CH$_3$CHI* on Ru(0001) at an EtCp precoverage of 1.9 nm⁻², in-plane cell area 1.59 nm² by rev-vdW-DF2 (remark: this method missed its lab check on clean surfaces; the clean surface's cell may differ in width) -> E$_{ads}$ − E$_{ads}$(clean surface), positive if weaker 0.20 eV
MoO$_2$F$_2$ on B/Mo(110) at an B precoverage of 23.2 atoms/nm², in-plane cell area 1.12 nm² by optB88-vdW//rev-vdW-DF2 (remark: the same calculation in rev-vdW-DF2 missed its lab check on clean surfaces; it may split as it lands) -> E$_{ads}$ − E$_{ads}$(clean surface), positive if weaker 2.18 eV